Calculated properties

## aqueous species In(CN)(H2O)5²⁺, octahedral, singlet, ligand bound by 1 C; ligand, in any protonation state: cyanide
B3LYP-D4/C-PCM with no outer waters results
bond length from In to the ligand's C: 2.176 Å
shortest bond length from In to water: 2.229 Å
longest bond length from In to water: 2.239 Å